Simulation summary

compound  space group  system  functional  remark  result  measured
ordered CdTe0.2S0.8  I-4  -  DD-r2SCANH with spin-orbit coupling  -  calculated band gap 2.18 eV  CdTe0.2S0.8 (alloy, wurtzite, P63mc): optical gap 2.0 eV (film, direct allowed transition, optical transmission)
PdAg2Se  Cmcm  (130) surface  RPBE  -  surface energy 0.14 J/m²  -
Sr4GaSb (strontium gallium antimonide)  Pnma  (011)-oriented surface  r2SCAN+rVV10  -  surface energy 0.69 J/m²  -
ordered AgTe0.5S1.5  Cc  (11-1)-oriented surface  r2SCAN+rVV10  about 0.4 eV more on a face of like energy  semilocal electron affinity 4.24 eV; semilocal ionisation energy 5.53 eV  -
Ag2CdIn2S5 (silver cadmium indium sulfide)  I-42d  -  DFT (r2SCAN)  -  shear modulus 15 GPa; Young's modulus 42 GPa  -
Ti-Ni-Al compound Ti2NiAl3  P63/mmc  (20-21)-oriented surface  DFT (r2SCAN)  -  surface energy 1.84 J/m²  -
B2 Ba2 Mg1 O6  R-3m  -  hybrid DFT (HSE06)  -  calculated least direct gap 6.61 eV; calculated band gap with spin-orbit coupling 6.61 eV  -
Dy2O2S  P-3m1  (01-11) surface  r2SCAN+rVV10  4f levels left out  semilocal electron affinity 2.36 eV; semilocal ionisation energy 5.69 eV  -
CdSnF6  R-3  -  r2SCAN+rVV10  -  calculated least direct gap 4.82 eV  -
Sc5Ni4Si6 (scandium nickel silicide)  Immm  (011)-oriented surface  DFT (r2SCAN)  on the ScSi side of (011), C next to Sc, H to Sc and Si  barrier to splitting adsorbed CH4 in r2SCAN 1.04 eV; barrier to splitting gaseous CH4 in r2SCAN 0.845 eV; energy of CH4's fragments side by side in r2SCAN -0.11 eV; transition-state energy for splitting CH4 in r2SCAN 0.85 eV  -
La2MgMoO6 (lanthanum magnesium molybdenum oxide)  P-1  -  DFT (r2SCAN)  -  density 6.52 g/cm³; energy above competing phases 32 meV/atom; cohesive energy 6.33 eV/atom  -
dolomite-type SrSn(BO3)2  -  -  an estimate of Ce³⁺'s light (r2SCAN+U ΔSCF and a learned potential's force constants)  -  estimated Stokes shift of Ce³⁺ 0.18 eV; estimated width of each of Ce³⁺'s two emission bands at 300 K 178 meV  -
Sc2TaB6  P6/mmm  -  r2SCAN+rVV10  -  elongation of the equilibrium shape 1.03; flatness of the equilibrium shape 1; share of the equilibrium shape on its main form of face 60 %; mean surface energy of the equilibrium shape 3.28 J/m²; formation energy of a 5 nm particle -0.733 eV per atom; sphericity of the equilibrium shape 0.95  -
Sm-Ni-Sn compound SmNi2Sn2  P4/nmm  (104)-oriented surface, spin-unpolarized  DFT (r2SCAN)  -  surface energy 1.22 J/m²  -
Mn5Ge  P-1  -  DFT (r2SCAN)  -  volume 14.4 Å³ per atom  -
Gd-Os compound Gd2Os  P21/m  (010)-oriented surface  r2SCAN+rVV10  -  surface energy 1.25 J/m²  -